With MACE-MPA-0 (machine-learned potential), we obtain for PbSi7C2Ge6 [Imm2, no. 44] (+1.6% strain along [001], no Poisson relaxation) a min. optical phonon freq. at Γ (imag. as negative) of 38.03 cm-1. With PET-OMAD-S (machine-learned potential), we obtain for Ca2AuSn [P4/mmm, no. 123] an atomic volume of 25 Å³ per atom. Calculations on BeHg3Te4 [P-43m, no. 215] with DFT-HSE06 yield a calculated band gap Eg of 0.9 eV. Calculations on CdIn2PbO6 [R-3, no. 148] with DFT-r2SCAN yield a min. optical phonon freq. at Γ (imag. as negative) of 84.91 cm-1, an average lattice thermal conductivity at 300 K of 6.177 W/m·K, a 300 K lattice thermal conductivity (LTC) transverse to the c axis of 6.638 W/m·K, a phonon thermal conductivity along the c-axis at 300 K of 5.256 W/m·K and an isotopically pure lattice thermal conductivity κ_pure at 300 K, averaged over x, y and z of 6.196 W/m·K.